Calculated properties

Mg2HgHf3Ti3Ag3 in Cmm2 | rev-vdW-DF2 (remark: doubtful: it includes the strain energy of another functional's geometry) | energy relative to the composition-weighted average of MgHfTiAg and HgHfTiAg in their P4mm forms: -23.74 meV/atom